[r2SCAN meta-GGA] HfZrFeGe2 (C2/m): electrons per atom (filled shells, Hf 5d) = 3.1, band centre from the Fermi level (filled shells, Hf 5d) = -2.66 eV, electrons per atom (filled shells, Zr 4d) = 3.1, band centre from the Fermi level (filled shells, Zr 4d) = -2.00 eV, electrons per atom (filled shells, Fe 3d) = 6.9, band centre from the Fermi level (filled shells, Fe 3d) = -2.40 eV
[r²SCAN+U] Mn2ScTaO6 (P21/c): electrons per atom (filled shells, Mn 3d) = 5.2, band centre from the valence band top (filled shells, Mn 3d) = -2.24 eV, electrons per atom (filled shells, Sc 3d) = 1.2, band centre from the valence band top (filled shells, Sc 3d) = -3.67 eV, electrons per atom (filled shells, Ta 5d) = 2.3, band centre from the valence band top (filled shells, Ta 5d) = -4.65 eV
[r2SCAN meta-GGA] Cu2AlSe2S (Cc): states at the Fermi level per eV per atom of its element (Cu 3d) = 0.67, states at the Fermi level per eV per atom of its element (Al 3p) = 0.047, states at the Fermi level per eV per atom of its element (Se 4p) = 0.54, states at the Fermi level per eV per atom of its element (S 3p) = 0.59
[r²SCAN shifted to the HSE06 gap] MgMn2Se3 (Immm): calculated onset above band gap = 0.51 eV, onset of direct absorption at 10 per μm = 3.16 eV, direct absorption at 589 nm = 0.00 per μm, efficiency of an ideal solar cell 0.5 μm thick by direct absorption = 6.7 %